First-principles data

Compound  Symmetry  Case  Functional  Remark  Theoretical E_gap [eV]  experiment
Ba2BiSbO6  R-3  +2% biaxial strain in the (0001) plane  DD-RSH-CAM  -  3.64  -
C₆Si₃Ta₂Ti  P3m1  +3.6% shear strain between [0001] and [11-20]  HSE06 hybrid DFT  doubtful: the cell isn't fully relaxed  0.00  -
zinc oxide  P6₃mc  -1% biaxial strain in the (11-20) plane  r²SCAN0  -  3.48  unstrained ZnO (phase not stated): band gap = 3.4 eV (Zn-excess phosphor)
CrMoNi₈  P4/m  -  TM  -  0.00  -
Y2PtAg  Amm2  -  HSE06 hybrid DFT  -  0.00  -
Mn2Fe2HfZrSi4  C222  +3.6% shear strain between [010] and [001]  SOGGA  -  0.00  -
Al6As5Sb  P-4m2  -  evGW0@PBEsol  -  1.68  -
beta-hafnium nitride bromide  -  -  SCAN+rVV10  -  2.08  -
CuNb₆Ni₂Pt₃  C2/m  at 10 GPa  DFT-LDA  -  0.00  -
CaCl2-type germanium dioxide  -  at 4.5 GPa  HSE06 hybrid DFT  -  4.05  GeO2 (amorphous) at ambient pressure: optical gap = 5.63 eV
HfSSe  Pmn2₁  -  HSE06+D3(BJ)  -  1.50  -
ordered W₀.₅Mo₀.₅SiC₂  P3m1  +2% uniaxial strain along [0001]  DFT (PBEsol)  -  0.00  -
mercury(II) hexafluorosilicate  R3̄  -  HSE03  -  5.02  -
GaInPt₅  P4/mmm  -  r2SCAN meta-GGA  -  0.00  -
Heusler Cu₂InY  Fm3̄m  -  HSE06 hybrid DFT  -  0.00  -
Mg3Sc2Os  P4/mmm  -  vdW-DF3-opt1  -  0.00  -
CdN₂Si  I4̄2d  +1.2% biaxial strain in the (001) plane  DFT-LDA  -  1.95  -
AlGa₃N₃P  R3m  +2% biaxial strain in the (0001) plane, other dimensions held  DFT (PBEsol)  -  0.29  -
Ca2SeH2  I4/mmm  -  DFT-LDA  -  1.91  -
ordered Si₀.₅Ge₀.₅  Cm  -  HSE06 hybrid DFT  -  1.01  Si0.5Ge0.5 (alloy, amorphous): optical gap = 1.45 eV (film, hydrogenated a-Si,Ge:H, about 50 at.% Ge, glow discharge, Tauc plot)
Nb₃S₂  I4/mmm  -  rev-vdW-DF2  -  0.00  -
Co₄HfNbSi₄  Cmmm  +2.4% uniaxial strain along [100]  HSE12s  -  0.00  -
CdPPd₅  P4/mmm  -  HSEsol  -  0.00  -
IKO₆Sr₂  R3̄  +0.75% biaxial strain in the (11-20) plane  vdW-DF3-opt2  -  2.73  -
As₂BeCs₄  R3̄m  on the lattice of Cs4BeP2  HSE06 hybrid DFT  -  1.65  -
Pb₅SrTe₆  C2/m  at 4.5 GPa  HSE06 hybrid DFT  -  1.41  -
AgPtW  P4/nmm  -1.2% biaxial strain in the (001) plane  HSEsol  -  0.00  -
SnSi2Ge3  I-4m2  +1% uniaxial strain along [001]  HSE06 hybrid DFT  -  0.83  -
S₅SnTeW₂  Cm  -  r²SCAN+rVV10  -  0.39  -
H₂ILa  R3̄m  +4.5% shear strain between [11-20] and [1-100]  HISS  -  3.42  -
AuCl₂INaRb₃  Pm  +2.25% shear strain between [100] and [010]  HSE06 hybrid DFT  -  3.53  -
NaSbSr  F4̄3m  -  DFT (PBEsol)  -  1.57  -